Simulation summary

We ran EAM (force field) on NiAl2 in No. 12 (biaxially strained by -2.25% in the (001) plane) and found that its E_strain is 8.415 meV atom⁻¹ and its mean in-plane stress σ∥ (positive = tensile) is -4.835 GPa.
We ran PET-OMat-S (machine-learned potential) on SiGe in No. 8 (under uniaxial strain of -3% in the [100] direction) and found that its E_strain is 8.217 meV atom⁻¹ and its uniaxial normal stress (compression negative) is -3.973 GPa.
When Ge5Si11 in No. 6 (biaxially strained by -1% in the (010) plane) is calculated with r2SCAN, the E_strain is 2.851 meV atom⁻¹ and the mean in-plane stress σ∥ (positive = tensile) is -2.169 GPa.
We ran PBE on Sn2Si3 in No. 8 (biaxially strained by -2% in the (001) plane) and found that its E_strain is 7.966 meV atom⁻¹ and its mean in-plane stress σ∥ (positive = tensile) is -2.275 GPa.
When AuIn4 in No. 68 (shear strain of +4.5% between the [001] and [010] directions) is calculated with MACE-MPA-0 (machine-learned potential), the E_strain is 0.396 meV atom⁻¹ and the shear stress is 0.107 GPa.
We ran SevenNet-l3i5 (machine-learned potential) on PtNi3GeSi3 in Pm (+3% uniaxial strain along [001], other dimensions held) and found that its E_strain is 6.579 meV atom⁻¹ and its uniaxial normal stress (compression negative) is 5.186 GPa.
We ran LDA on MgZnO2 in No. 115 (+2.4% (100) biaxial strain, out-of-plane dimension fixed) and found that its E_strain is 12.75 meV atom⁻¹ and its mean in-plane stress σ∥ (positive = tensile) is 6.970 GPa.
We ran Stillinger-Weber (force field) on CdZn2S2Te in P3m1 (+0.5% biaxial strain in the (11-20) plane) and found that its E_strain is 0.515 meV atom⁻¹ and its mean in-plane stress σ∥ (positive = tensile) is 0.683 GPa.
We ran PBE on ilmenite-type ZnGeO3 (under uniaxial strain of +2% in the [1-100] direction) and found that its E_strain is 2.380 meV atom⁻¹ and its uniaxial normal stress (compression negative) is 3.701 GPa.
We ran PBEsol on TaNb5N6 in C2/m (+1% biaxial strain in the (001) plane) (remark: doubtful) and found that its E_strain is 4.181 meV atom⁻¹.
When a sheet of Mo2ReS3Se3 (+0.75% biaxial strain in its plane) is calculated with r2SCAN, the E_strain is 1.402 meV atom⁻¹ and the average in-plane stress (tensile positive) is 1.121 N/m.
When Zr3TiO8 in No. 21 (biaxially strained by -1.5% in the (100) plane) is calculated with PBE (remark: doubtful: it includes the strain energy of another functional's geometry), the E_strain is 6.657 meV atom⁻¹.